1. ScGeSe3 (Cmc2_1): r2SCAN+rVV10 (remark: elastically unstable) ρ_calc 4.92 g/cc
2. Sr11In3Ga4 (Fm-3m): DFT-r2SCAN ρ_calc 4.03 g/cc